Simulation summary

cubic CaN₈ [No. 229]
functional: HSE
calculated E_gap: 0.00 eV